First-principles data

With DFT-r2SCAN, we obtain for pyrochlore Lu2Pt2O7 (remark: doubtful: two programs disagree under PBEsol) an extinction coefficient at 193 nm of 1.242.